Simulation summary

Sn4AgAu in #12, As-on-Sn substitution (As_Sn), 1/16 substitution by PBEsol -> energy of substitution 0.42 eV
VCu3Se2Te2 in #35, P-on-Te substitution (P_Te), 1/8 substitution by r2SCAN -> energy of substitution 0.69 eV
AuPdPt2Ba6 in #146, Cu-on-Pt substitution (Cu_Pt) (site 1 of 2), 1/6 substitution by r2SCAN -> energy of substitution 2.07 eV
In3Ga2As3Sb2 in F222, Ge substituting for Ga, 1 in 6 by r2SCAN+rVV10 (remark: doubtful: it includes the strain energy of another functional's geometry) -> energy of substitution 1.19 eV
Al5PAsSb3 in R3m, Ge substituting for Al (next to 3 P and 1 Sb), 1 in 20 by r2SCAN -> energy of substitution 1.69 eV
Ca8Sb5Te in #82, Sn-on-Sb substitution (Sn_Sb) (site 1 of 2), 1/10 substitution by r2SCAN -> energy of substitution 1.58 eV
Ga6AlP2As5 in Cm, Ge substituting for Ga (site 6 of 6), 1 in 12 by LDA (remark: doubtful: it includes the strain energy of another functional's geometry) -> energy of substitution 1.35 eV
Al2InP2Sb in #8, N-on-P substitution (N_P) (next to 3 Al and 1 In), 1/12 substitution by LDA (remark: doubtful: it includes the strain energy of another functional's geometry) -> energy of substitution -0.06 eV
Zr3Hf4C7 in #8, Si-on-C substitution (Si_C) (site 4 of 7), 1/21 substitution by r2SCAN -> energy of substitution 2.88 eV
Ni7Al in Fm-3m, Cd substituting for Al, 1 in 4 by r2SCAN -> energy of substitution 2.45 eV
InIrY2 in #123, Cd-on-In substitution (Cd_In), 1/8 substitution by PET-MAD-S 1.6 (machine-learned potential) -> energy of substitution 0.42 eV
Al5GaAs5Sb in #6, Se-on-As substitution (Se_As) (site 5 of 5), 1/20 substitution by LDA (remark: doubtful: it includes the strain energy of another functional's geometry) -> energy of substitution 0.43 eV
ZnPd6Mo in #123, W-on-Mo substitution (W_Mo), 1/4 substitution by PBEsol -> energy of substitution -0.11 eV
RhKCs2F6 in #225, Ba-on-K substitution (Ba_K), 1/4 substitution by HSE06 (remark: doubtful: it includes the strain energy of another functional's geometry) -> energy of substitution -0.69 eV
Zn4YMg in #191, Sn-on-Mg substitution (Sn_Mg), 1/6 substitution by r2SCAN+D3(BJ) -> energy of substitution 0.35 eV
tetragonal HfO2, Gd-on-Hf substitution (Gd_Hf), 1/8 substitution by PBEsol -> energy of substitution 2.42 eV